formula & symmetry & case & method & result \\
\hline
Ag$_7$Al$_6$Au & Amm2 & - & SevenNet-0 (machine-learned potential) & highest zone-center phonon frequency of the computed cell 266.5 cm⁻¹ \\
CrIn$_2$S$_6$Sc & R3 & neutral Cr antisite on the Sc site, 40-atom supercell, elemental reference states & PET-OMat-S (machine-learned potential) & defect formation energy 3.26 eV \\